Computed values

r2SCAN meta-GGA gives As₄Ca₃CuPt₃ in Pmmm an absorption cross section per unit volume of a small sphere in water from 400 to 700 nm of 16 μm²/μm³ and an absorption cross section per unit volume of a small sphere in water from 700 to 1350 nm of 9.5 μm²/μm³.
r2SCAN meta-GGA predicts that CoFeGaGe in F4̄3m has an absorption cross section per unit volume of a small sphere in water from 400 to 700 nm of 17 μm²/μm³ and an absorption cross section per unit volume of a small sphere in water from 700 to 1350 nm of 4.1 μm²/μm³.
r2SCAN meta-GGA gives Ag₂MgPd in P4/mmm an absorption cross section per unit volume of a small sphere in water from 400 to 700 nm of 27 μm²/μm³ and an absorption cross section per unit volume of a small sphere in water from 700 to 1350 nm of 3.3 μm²/μm³.
r2SCAN meta-GGA predicts that Pt₃Rh₈ in C2/m has an absorption cross section per unit volume of a small sphere in water from 400 to 700 nm of 6.8 μm²/μm³ and an absorption cross section per unit volume of a small sphere in water from 700 to 1350 nm of 1.5 μm²/μm³.
r2SCAN meta-GGA predicts that Sc2NiIn in P4/mmm has an absorption cross section per unit volume of a small sphere in water from 400 to 700 nm of 14 μm²/μm³ and an absorption cross section per unit volume of a small sphere in water from 700 to 1350 nm of 9.3 μm²/μm³.
r2SCAN meta-GGA predicts that BaN₄Ni₂ in Cmmm has an absorption cross section per unit volume of a small sphere in water from 400 to 700 nm of 21 μm²/μm³ and an absorption cross section per unit volume of a small sphere in water from 700 to 1350 nm of 8.2 μm²/μm³.
r2SCAN meta-GGA predicts that N₅Ti₈ in P4̄m2 has an absorption cross section per unit volume of a small sphere in water from 400 to 700 nm of 18 μm²/μm³ and an absorption cross section per unit volume of a small sphere in water from 700 to 1350 nm of 4.8 μm²/μm³.
r2SCAN meta-GGA gives Hf₂IrPd in C2/m an absorption cross section per unit volume of a small sphere in water from 400 to 700 nm of 15 μm²/μm³ and an absorption cross section per unit volume of a small sphere in water from 700 to 1350 nm of 5.8 μm²/μm³.